At the r2SCAN level, V2Mo2Ge3Si5 (Amm2) shows a lattice constant a of 9.095 Å, a lattice constant b of 4.550 Å and a lattice constant c of 7.919 Å.
At the r2SCAN level, V substituting for Sn in LiNbO3-type ZnSnO3 (R3c) (1 in 8) shows a lattice constant a of 5.253 Å, a lattice constant c of 13.97 Å, a mean distance from the doped site to its 6 nearest neighbours of 1.974 Å and a change in volume per atom of -1.509 %.
At the r2SCAN level, a Ge-for-Al substitution (Ge(Al)) (site 1 of 2) in In2GaAl3Sb6 (P1, triclinic) (substitution level 1/9) shows a lattice constant a of 6.313 Å, a lattice constant b of 7.724 Å, a lattice constant c of 8.907 Å and a change in volume per atom of 0.964 %.
According to r2SCAN, C substituting for P (site 3 of 3) in InAl3P3As (Pmm2) (1 in 12) has a lattice constant a of 3.944 Å, a lattice constant b of 3.908 Å, a lattice constant c of 11.21 Å, a mean distance from the doped site to its 4 nearest neighbours of 2.013 Å and a change in volume per atom of -3.252 %.